First-principles data

r²SCAN+rVV10 predicts that the reaction Se-Se + CH3OH → Se-OCH3 + H-Se of one molecule with one Se-Se bond in amorphous-phase GeSe2 (at one 2.31 Å bond picked for a low product, with the attacked Se bonded to 1 Se and 1 Ge, and the leaving Se to 1 Se and 1 Ge at an angle of 108° to the bond, with the molecule beside it, before it reacts) (remark: a learned potential made the glass) has a Bader effective charge of the Se being attacked of -0.14 e, a leaving Se Bader charge of -0.18 e, a Bader charge of the molecule-derived O of -1.17 e and a net atomic charge of the transferred H from Bader analysis of 0.59 e.
HSE06-D3(BJ)//r²SCAN+rVV10 with a ωB97M-V cluster correction gives the etch step (*O)3Si(OH) + HF(g) + NH3(g) → (*O)2SiF(OH) + *OH + NH3(g) (HF breaking the Si-O back bond, with NH3 as the proton's relay) on α-SiO2 (quartz) (10-10) with 7.6 vicinal Si–OH per nm² (1.31 nm² cell) (remark: r2SCAN+rVV10 missed its lab check on barriers; a higher saddle may lie on the way; a proton is already shared or passed in the adsorbed state) an activation energy Ea with respect to the adsorbed reactant state of 1.87 eV.
DD-PBE0 on HSE06 geometries predicts that a Cd atom occupying a Ga lattice site adjacent to an As atom occupying a N lattice site in gallium nitride (GaN) (charge 0, spin 1/2, about Cs symmetry, nucleus: N with 4 Ga at 1.94 to 1.96 Å, 3.2 Å from the atom with the most spin, mean of 2 alike) has an isotropic part of the nitrogen-14 hyperfine tensor of 7.71 MHz, a ¹⁴N anisotropic hyperfine constant b (A∥ = a + 2b) of 2.39 MHz, a ¹⁴N NQCC of 0.47 MHz and a N↑ − N↓ in the atom's Voronoi cell of 0.047 electrons.
r²SCAN+rVV10 gives a shorted Hf0.5Zr0.5O2-based FeCAP (Pca21 phase, (111) orientation) with Pt(111) electrodes (6 cation planes thick, ordered alloy, fcc Pt strained to fit the film, abrupt single-domain model, polarization counted from cubic fluorite, with 1/2 O added and 1/2 H added for each outermost cation at its top interface, polarized toward the top interface, planes counted from the interface that the polarization points away from) (remark: not checked against measurements; an electrode reconstructed) a layer-averaged cation Bader charge (cation layer 1) of 2.63 e, a layer-averaged cation Bader charge (cation layer 2) of 2.67 e, a layer-averaged cation Bader charge (cation layer 3) of 2.67 e, a layer-averaged cation Bader charge (cation layer 4) of 2.67 e, a layer-averaged cation Bader charge (cation layer 5) of 2.67 e and a layer-averaged cation Bader charge (cation layer 6) of 2.64 e.
DD-r²SCAN gives substitutional N in diamond (carbon) (net spin 0 μB at charge +1 and 1 μB at charge 0) (remark: such values missed their lab check) a FWHM at 0 K of the luminescence from hole capture by a centre of charge 0 of 0.55 eV.
HSE06 gives a Si vacancy near the interface of Al2O3 on 4H-SiC(0001) (4.0 Å into the 4H-SiC from interface 2, the C face, (000-1), of 4H-SiC against Al2O3, at a site bonded to 4 C, Fermi level at the VBM of 4H-SiC, against Si) (remark: one site in one model; the defect moves or rebonds away from this site; not checked against measurements) a defect formation energy in charge state +2 of 3.93 eV and a defect formation energy in charge state +1 of 5.29 eV.
r2SCAN predicts that a Ga atom (neighbours O at 1.86, 1.91 and 1.96 Å; nearest metal In at 3.08 Å; 1.82 Å from the defect) with the most spin in its sphere at an O vacancy with one H 3.7 Å away (charge 0; as H on metal; the missing O was bonded to 3 Ga; the metals nearest to the vacant site are Ga at 1.8 Å, Ga at 1.9 Å, In at 2.7 Å, Ga at 2.9 Å and Ga at 3.8 Å) in amorphous In-Ga-O with In:Ga = 1:2 (remark: not checked against measurements; a learned potential made the glass; this method's Ga and In couplings were 30 to 70% too small in two measured radicals; the isotropic part lacks core polarization; this form is never the stable one in HSE06) has an isotropic component of the ⁶⁹Ga hyperfine coupling tensor of 2625 MHz, a ⁶⁹Ga hyperfine tensor eigenvalue closest to zero of 2561 MHz, a principal ⁶⁹Ga hyperfine coupling constant of intermediate magnitude of 2561 MHz and a largest-magnitude ⁶⁹Ga A-tensor principal component of 2752 MHz.
r²SCAN+rVV10 predicts that the ligand transfer F* + HCl → Cl* + HF, which hands Cl to a top Hf atom (originally bonded to 6 F) on (-111) surface of HfF4 (1.78 nm² cell) (remark: this method missed its lab check on barriers; the barrier may be largely the molecule's release from another site) has an energy barrier from the adsorbed state of 0.41 eV, a transition-state energy relative to the separated reactants of -0.11 eV and a transition-state energy relative to the adsorbed products of 0.11 eV.
DD-r²SCAN gives an Os atom occupying a Zn lattice site in zinc oxide (ZnO) (net spin 1 μB at charge +3 and 0 μB at charge +2) (remark: such values missed their lab check) a vertical emission energy for radiative capture of an electron by the defect in charge state +3 of 1.06 eV, a vertical excitation energy from the defect level to the CBM, initial charge state +2 of 2.84 eV, an Eem for hole capture at q = +2 (vertical, if radiative) of 0.51 eV and a vertical valence-band-to-defect transition energy, initial charge +3 of 2.29 eV.
HSE06-D3(BJ)//r²SCAN+rVV10 predicts that the reaction ZrBr2* + F* + HBr(g) → ZrBr3* + HF(g) at the added Zr atom (originally bonded to 6 F) on β-ZrF4(100) with one added ZrF4 unit (1.54 nm² cell) (remark: not checked against measurements; a state may be metastable) has a ΔE_uptake of the ligand of -0.04 eV.
LDA gives AlN:Zn,Ti (8.33 and 8.33 cat%, respectively), layered hexagonal structure with the layers fixed flat (clamped to the wurtzite phase's (0001) plane at +1% biaxial strain, one quasi-random Al40Zn4Ti4N48 cell) (remark: not checked against measurements) an energy referenced to the wurtzite film of 253.5 meV per formula unit.
TASK predicts that V_O with added N near the a-SiO2/a-InGaZnO4 interface (5.6 Å into the amorphous SiO2 from interface 1) (remark: one site in one model; shallow levels aren't counted; includes a wider rearrangement of the stack; a charge that is stable in HSE06 wasn't tried in r2SCAN) has a preferred charge state for a Fermi level at the valence band top of amorphous InGaZnO4 of 3 e and an equilibrium charge state at EF = EC in a-InGaZnO4 of -1 e.